We ran vdW-DF2 on a neutral vacancy on the niobium sublattice (next to 12 Nb and 2 Ru) in triclinic RuNb₄ (P1̄, triclinic) (ruthenium-rich, 35 atoms/cell) (remark: doubtful: it includes the strain energy of another functional's geometry) and found that its defect formation energy is 1.97 eV.
We ran r2SCAN+D3(BJ) on Cs2HgSnTe4 (I-42m) and found that its direction-averaged hole mass mh (harmonic mean) is 0.570 m_0.
We ran r2SCAN+rVV10 on iron-site indium (next to 4 Fe and 4 Ga) in D03 GaFe₃ (Fm3̄m, cubic) (on 1 of 24 sublattice sites) and found that its substitution energy is 1.10 eV.
We ran PBEsol+DMFT on orthorhombic GaAl₅Mn₂ (Pnnm, orthorhombic) and found that its largest local d moment surviving at long times in the paramagnet is 0.775 μB, its largest instantaneous d-shell magnetic moment is 1.995 μB and its quasiparticle mass renormalisation is 1.813.